compound, symmetry, method, magnetization M [μB per atom]
MnFeB₈, P2/m, r²SCAN+SOC, 0.05